| compound | case | method | remark | shortest bond length W-W [Å] | longest bond length W-W [Å] | shortest bond length W-Cl (to the adsorbate) [Å] | longest bond length W-Cl (to the adsorbate) [Å] |
|---|---|---|---|---|---|---|---|
| clean W(110) surface | surface W atom (bonded to 10 W, and to 2 Cl of the adsorbate; 0.1 Å above the adsorbate-free surface's top heavy atom) beside reacted InCl3 (split into In (on W) and 3 × Cl (on W)), coverage 0.88 × 10¹⁴ cm⁻² | r²SCAN+rVV10 | other products may be lower | 2.72 | 3.19 | 2.59 | 2.64 |